Computed values

monoclinic HfO2 (P21/c), Li on Hf's site, net spin 1 μB at charge -2 and 0 μB at charge -3; HISS + one-dimensional multiphonon theory with HSE06 coupling (remark: one charge is never the lowest (negative U); the host also self-traps holes; from an extrapolated curve; near or past the s-wave limit, so it only shows fast capture; such values missed their lab check badly, and real capture can be far faster); hole capture cross section by direct multiphonon emission at 300 K for the defect in charge state -3: 1.2e-12 cm²